With rev-vdW-DF2, we obtain for As in place of one N atom in the top plane of the TiN(100) surface (As relaxes off the site) an As height above the topmost atoms of the clean surface of 1.26 Å, a deviation of the arsenic atom from the regular lattice position of 1.26 Å, a closest arsenic–titanium contact distance of 2.61 Å, a QTAIM charge of As of -1.19 e and a greatest distance moved by a host atom of 0.13 Å.